First-principles data

formula & system & theory & remark & result \\
\hline
Mo substituting for Sc at the Σ11 (113)[1-10] symmetric tilt grain boundary in L12 Al3Sc & 1.81 solute atoms per nm² & LAK + Landauer transport & the same calculation in r2SCAN missed its lab check on pure metals' clean boundaries; may not be converged & excess specific resistance relative to the clean boundary -0.13 fΩ m²; resistance-area product 1.64 fΩ m²; ⟨R⟩, average electron reflection probability 48.4 %; areal Landauer conductance 0.2946 ×10¹⁵ S/m² \\
amorphous In-Ga-Zn oxide (In:Ga:Zn = 1:1:2) & Zn atom (neighbours O at 1.94, 1.99 and 2.03 Å; H at 1.67 Å; nearest metal Zn at 2.69 Å; 1.67 Å from the defect) at an O vacancy with one H 2.1 Å away (charge -1; as H on metal; the missing O was bonded to 1 Ga and 3 Zn; the metals nearest to the vacant site are Ga at 1.5 Å, Zn at 1.7 Å, Zn at 1.8 Å, Zn at 2.0 Å and Zn at 3.3 Å) & r²SCAN & such values missed their lab check; a learned potential made the glass; it may ionize in a larger cell; metals trap two of the electrons, and in HSE06 such forms are almost never as stable as charge +1 & ⁶⁷Zn NMR quadrupolar coupling parameter C_Q 10.8 MHz; quadrupolar asymmetry parameter ηQ 0.81 \\